DFT results

Compound  Space group  Functional  Magnetic moment per atom [Bohr magnetons per atom]
LaYNi10  Pmmm, #47  r²SCAN  0.3
Na2MgMn2O6  R-3  r2SCAN+U  0.5